Calculated properties

According to PBE, In4S3Se3 (space group R32) (-3.6% biaxial strain in the (10-10) plane) (remark: without LO-TO splitting) has a highest-frequency Γ mode without LO–TO splitting of 290 cm^-1. According to LDA, SnGeS2 (space group Pm) (remark: without LO-TO splitting) has a highest-frequency Γ mode without LO–TO splitting of 274 cm^-1.